Crystal  Symmetry  Method  Result
MgMnPt2 intermetallic  P4/mmm, no. 123  r2SCAN  ε_2^inter(3 eV) 11; ε_2^inter(5 eV) 6.8
silver bismuth telluride Ag2BiTe3  Cmcm, no. 63  r2SCAN+rVV10  ε_2^inter(0.5 eV) 67; ε_2^inter(0.75 eV) 44; ε_2^inter(1 eV) 38; ε_2^inter(1.25 eV) 23; ε_2^inter(1.5 eV) 18; ε_2^inter(2 eV) 17
Sr2Cu3AuGa4 intermetallic  P-4m2, no. 115  r2SCAN  ε_2^inter(0.5 eV) 91; ε_2^inter(0.75 eV) 43; ε_2^inter(1 eV) 32; ε_2^inter(1.25 eV) 24; ε_2^inter(1.5 eV) 22; ε_2^inter(2 eV) 12
scandium ruthenium silicide Sc2RuSi2  C2/m, no. 12  r2SCAN  ε_2^inter(3 eV) 15; ε_2^inter(5 eV) 9.1
Ra2PtCmO6  Fm-3m  r2SCAN  ε_2^inter(3 eV) 3.3; ε_2^inter(5 eV) 3.3
Ti3Ir intermetallic  Immm, no. 71  r2SCAN  ε_2^inter(0.5 eV) 59; ε_2^inter(0.75 eV) 34; ε_2^inter(1 eV) 35; ε_2^inter(1.25 eV) 41; ε_2^inter(1.5 eV) 37; ε_2^inter(2 eV) 28
Hf11Ga10 intermetallic  I4/mmm, no. 139  r2SCAN  ε_2^inter(3 eV) 13; ε_2^inter(5 eV) 11
C2GaGeSc4  P-6m2, no. 187  r2SCAN  ε_2^inter(0.5 eV) 8.2; ε_2^inter(0.75 eV) 10; ε_2^inter(1 eV) 14; ε_2^inter(1.25 eV) 16; ε_2^inter(1.5 eV) 20; ε_2^inter(2 eV) 14
BaPdGa intermetallic  C2/m, no. 12  r2SCAN  ε_2^inter(3 eV) 5.6; ε_2^inter(5 eV) 4.4
LaAl2  Imma  r2SCAN  ε_2^inter(0.5 eV) 42; ε_2^inter(0.75 eV) 38; ε_2^inter(1 eV) 33; ε_2^inter(1.25 eV) 31; ε_2^inter(1.5 eV) 30; ε_2^inter(2 eV) 27
yttrium rhodium boride YRh2B  P6222, no. 180  r2SCAN  ε_2^inter(0.5 eV) 68; ε_2^inter(0.75 eV) 53; ε_2^inter(1 eV) 29; ε_2^inter(1.25 eV) 21; ε_2^inter(1.5 eV) 19; ε_2^inter(2 eV) 24
calcium nickel arsenide Ca5Ni2As  I4/mcm, no. 140  r2SCAN  ε_2^inter(3 eV) 9.8; ε_2^inter(5 eV) 3.8